DFT results

crystal	system	method	remark	result
SiO2/Si0.5Ge0.5(001) strained to Si	Si dangling bond (backed by two Si and one Ge, a centre of the Pb family) near the interface, 0.9 Å into the Si0.5Ge0.5 from interface 1, total charge 0, reaction: Si-F + H2O → Si-OH + HF	HISS	one path at one site in one model; not checked against measurements	energy of the transition state relative to the neutral passivated site alone and H2O in the gas 1.10 eV; energy of the final state relative to the neutral passivated site alone and H2O in the gas 0.05 eV
SiO2 layer on Si(001)	Si dangling bond (backed by three Si, a centre of the Pb family) near the interface, 0.9 Å into the Si from interface 1, total charge 0, reaction: Si-F + H2O → Si-OH + HF	DFT-r2SCAN	one path at one site in one model; not checked against measurements	energy of the transition state relative to the neutral passivated site alone and H2O in the gas 1.09 eV